Simulation summary

Calculations on Ni12ZnSb3 (space group P4/mmm) with r²SCAN yield an elastic tensor component C$_{11}$ of 279 GPa, an elastic tensor component C$_{12}$ of 133 GPa, an elastic tensor component C$_{13}$ of 156 GPa, an elastic tensor component C$_{33}$ of 250 GPa, an elastic tensor component C$_{44}$ of 99.8 GPa and an elastic tensor component C$_{66}$ of 86.3 GPa.
Calculations on tetragonal Cu2 Nb1 Zn1 (space group P4/mmm, No. 123) with r²SCAN yield an elastic tensor component C$_{11}$ of 184 GPa, an elastic tensor component C$_{12}$ of 140 GPa, an elastic tensor component C$_{13}$ of 134 GPa, an elastic tensor component C$_{33}$ of 188 GPa, an elastic tensor component C$_{44}$ of 105 GPa and an elastic tensor component C$_{66}$ of 43.5 GPa.
With r²SCAN, we obtain for cubic Co1 Cu1 In1 Ti1 (space group F-43m, No. 216) an elastic tensor component C$_{11}$ of 191 GPa, an elastic tensor component C$_{12}$ of 110 GPa and an elastic tensor component C$_{44}$ of 98.4 GPa.
With r2SCAN+rVV10, we obtain for trigonal sodium hexahydroxyplatinate (Na$_{2}$Pt(OH)$_{6}$) (space group P-3, No. 147) an elastic tensor component C$_{15}$ of 4.2 GPa.
With r2SCAN+U, we obtain for monoclinic Er5 Mo2 O12 (space group C2, No. 5) an elastic tensor component C$_{46}$ of 16.4 GPa.
Calculations on Na3Cd2IrO6 (space group C2/m) with r²SCAN yield an elastic tensor component C$_{44}$ of 36.3 GPa, an elastic tensor component C$_{55}$ of 39.7 GPa, an elastic tensor component C$_{66}$ of 56.3 GPa, an elastic tensor component C$_{15}$ of 4.2 GPa, an elastic tensor component C$_{25}$ of -0.1 GPa and an elastic tensor component C$_{35}$ of -1.6 GPa.
Calculations on monoclinic Al4 Gd4 O11 (space group Pm, No. 6) with r²SCAN yield an elastic tensor component C$_{44}$ of 137 GPa, an elastic tensor component C$_{55}$ of 95.3 GPa, an elastic tensor component C$_{66}$ of 133 GPa, an elastic tensor component C$_{15}$ of -4.5 GPa, an elastic tensor component C$_{25}$ of -3.7 GPa and an elastic tensor component C$_{35}$ of -0.1 GPa.
Calculations on orthorhombic Cu2 Ga1 Y2 (space group Cmmm, No. 65) with r²SCAN yield an elastic tensor component C$_{44}$ of 23.7 GPa, an elastic tensor component C$_{55}$ of 36.0 GPa and an elastic tensor component C$_{66}$ of 48.0 GPa.
Calculations on Hf4Co3Ru (space group I4/mmm) with r²SCAN yield an elastic tensor component C$_{11}$ of 275 GPa, an elastic tensor component C$_{12}$ of 110 GPa, an elastic tensor component C$_{13}$ of 104 GPa, an elastic tensor component C$_{33}$ of 282 GPa, an elastic tensor component C$_{44}$ of 81.6 GPa and an elastic tensor component C$_{66}$ of 85.7 GPa.
With r²SCAN, we obtain for Mg2PtGaO6 (space group R3) an elastic tensor component C$_{11}$ of 312 GPa, an elastic tensor component C$_{12}$ of 144 GPa, an elastic tensor component C$_{13}$ of 132 GPa, an elastic tensor component C$_{33}$ of 280 GPa, an elastic tensor component C$_{44}$ of 86.1 GPa and an elastic tensor component C$_{14}$ of 10.3 GPa.
With r²SCAN, we obtain for orthorhombic Au3 La2 Pd1 (space group Pmm2, No. 25) (remark: elastically unstable) an elastic tensor component C$_{44}$ of 3.8 GPa, an elastic tensor component C$_{55}$ of -0.7 GPa and an elastic tensor component C$_{66}$ of 27.9 GPa.
Calculations on NaPr2RuO6 (space group P21/c) with r²SCAN yield an elastic tensor component C$_{46}$ of -0.9 GPa.
With r²SCAN, we obtain for triclinic Fe1 Mo2 Se4 (space group P-1, No. 2) an elastic tensor component C$_{45}$ of 1.3 GPa, an elastic tensor component C$_{46}$ of -0.7 GPa and an elastic tensor component C$_{56}$ of -0.6 GPa.
Calculations on monoclinic Al4 W1 (space group Cm, No. 8) with r²SCAN yield an elastic tensor component C$_{11}$ of 278 GPa, an elastic tensor component C$_{12}$ of 67.5 GPa, an elastic tensor component C$_{13}$ of 48.4 GPa, an elastic tensor component C$_{22}$ of 252 GPa, an elastic tensor component C$_{23}$ of 59.5 GPa and an elastic tensor component C$_{33}$ of 258 GPa.
Calculations on ScO (space group Fm-3m) with r²SCAN yield an elastic tensor component C$_{11}$ of 418 GPa, an elastic tensor component C$_{12}$ of 80.6 GPa and an elastic tensor component C$_{44}$ of 81.3 GPa.
With r2SCAN+U, we obtain for InV2O6 (space group P-1) an elastic tensor component C$_{44}$ of 71.8 GPa, an elastic tensor component C$_{55}$ of 61.0 GPa, an elastic tensor component C$_{66}$ of 86.6 GPa, an elastic tensor component C$_{14}$ of -10.1 GPa, an elastic tensor component C$_{15}$ of -11.4 GPa and an elastic tensor component C$_{16}$ of -7.4 GPa.
With r²SCAN, we obtain for orthorhombic Ca2 Pd1 Pt2 (space group Immm, No. 71) an elastic tensor component C$_{11}$ of 194 GPa, an elastic tensor component C$_{12}$ of 99.3 GPa, an elastic tensor component C$_{13}$ of 39.9 GPa, an elastic tensor component C$_{22}$ of 199 GPa, an elastic tensor component C$_{23}$ of 56.5 GPa and an elastic tensor component C$_{33}$ of 134 GPa.
Calculations on B2 potassium fluoride with r²SCAN yield an elastic tensor component C$_{11}$ of 105 GPa, an elastic tensor component C$_{12}$ of 11.5 GPa and an elastic tensor component C$_{44}$ of 12.3 GPa.
With r²SCAN, we obtain for tetragonal Zn7 Zr1 (space group P4/mmm, No. 123) an elastic tensor component C$_{11}$ of 175 GPa, an elastic tensor component C$_{12}$ of 44.2 GPa, an elastic tensor component C$_{13}$ of 82.9 GPa, an elastic tensor component C$_{33}$ of 126 GPa, an elastic tensor component C$_{44}$ of 38.4 GPa and an elastic tensor component C$_{66}$ of 26.1 GPa.
With r2SCAN+U, we obtain for monoclinic Mn4 O12 Sr7 (space group P2$_{1}$/c, No. 14) an elastic tensor component C$_{11}$ of 181 GPa, an elastic tensor component C$_{12}$ of 55.0 GPa, an elastic tensor component C$_{13}$ of 60.7 GPa, an elastic tensor component C$_{22}$ of 144 GPa, an elastic tensor component C$_{23}$ of 47.9 GPa and an elastic tensor component C$_{33}$ of 153 GPa.
With r²SCAN, we obtain for BaCu6Te6S (space group P2) an elastic tensor component C$_{46}$ of -0.6 GPa.
With r2SCAN+rVV10, we obtain for Th(C2O4)2·4H2O (space group C2/c) an elastic tensor component C$_{46}$ of -9.5 GPa.
With r²SCAN, we obtain for monoclinic Ge1 Na2 O4 Zn1 (space group Pc, No. 7) an elastic tensor component C$_{11}$ of 111 GPa, an elastic tensor component C$_{12}$ of 40.3 GPa, an elastic tensor component C$_{13}$ of 67.4 GPa, an elastic tensor component C$_{22}$ of 112 GPa, an elastic tensor component C$_{23}$ of 80.4 GPa and an elastic tensor component C$_{33}$ of 125 GPa.
Calculations on orthorhombic Bi1 Mg5 Sc6 (space group Cmmm, No. 65) with r²SCAN yield an elastic tensor component C$_{44}$ of 54.0 GPa, an elastic tensor component C$_{55}$ of 55.3 GPa and an elastic tensor component C$_{66}$ of 4.8 GPa.